In5Ge4Se14 (space group C2/m), (001) surface by r2SCAN+rVV10 -> surface energy 0.15 J/m²
Sc₂HfTaOs₄ (011̄5) surface (space group No. 166) by r²SCAN -> surface energy 2.96 J/m²
SiC (210) surface (space group No. 205) by r²SCAN -> surface energy 2.01 J/m²; vs expt.: SiC (phase not stated): mean surface energy = 2.8 J/m² (ceramic)
Tl₄AlBr₃Cl₄ (123̄0) surface (space group No. 173) by r2SCAN+rVV10 -> surface energy 0.18 J/m²
Sc₄Ru₃Ga (411) surface (space group No. 229) by r²SCAN -> surface energy 1.89 J/m²
Rb₄AsBr₃ (201̄) surface (space group No. 4) by r2SCAN+rVV10 -> surface energy 0.21 J/m²
Bi₄Cu₈O₄S₇ (105) surface (space group No. 119) by r2SCAN+rVV10 -> surface energy 0.76 J/m²
InAlTe2 (space group P63mc), (0001) surface by r²SCAN -> surface energy 0.04 J/m²
Ag2HgSiSe2S2 (space group C2), (001) surface by r²SCAN -> surface energy 0.29 J/m²
SmPtSb (110) surface (space group No. 216) by r²SCAN -> surface energy 1.19 J/m²
Na₂MoO₄ (101) surface (space group No. 62) by r²SCAN -> surface energy 0.44 J/m²
HfNi (space group Pmma), (111) surface, no spin by r²SCAN -> surface energy 1.92 J/m²
LiMgMnIn12Al2As16 (space group Fmm2), (100) surface by r2SCAN+rVV10 -> surface energy 0.73 J/m²
Fe₄Ge₂B (110) surface (space group No. 140) by r²SCAN -> surface energy 1.04 J/m²
AcThO2N (space group P-3m1), (01-12) surface by r2SCAN+rVV10 -> surface energy 1.08 J/m²
Ag2VO4 (space group R-3m), (11-20) surface by r²SCAN (remark: perhaps lowered by a distortion) -> surface energy 0.51 J/m²
BaSr₅Al₂₀Si₄ (001) surface (space group No. 123) by r²SCAN -> surface energy 0.53 J/m²
Cd₃GeTe₄ (100) surface (space group No. 215) by r²SCAN -> surface energy 0.30 J/m²
Zr₄Fe₃RuGe₄ (001) surface (space group No. 111) by r²SCAN -> surface energy 1.70 J/m²
Ga₂S₃ (310) surface (space group No. 20) by r²SCAN -> surface energy 0.39 J/m²
BaMnO2 (space group P3121), (10-12) surface by r²SCAN -> surface energy 0.98 J/m²
PdV2O6 (space group C2/c), (021) surface by r2SCAN+U+rVV10 -> surface energy 0.57 J/m²
Li₃Ti₃Nb₅Co₈Si₈ (011) surface (space group No. 38), non-spin-polarized by r²SCAN (remark: may be polar) -> surface energy 2.48 J/m²
V₇Mn₆Fe₂ (116) surface (space group No. 139) by r²SCAN -> surface energy 2.56 J/m²